Computed values

According to r²SCAN on PBEsol geometries, a-Al$_{3}$Y (structure obtained by quenching the liquid) (remark: a learned potential made the glass) has a Fermi-level density of states of 0.45 states/(eV atom) and an energy above the P63/mmc crystal of 0.198 eV/atom.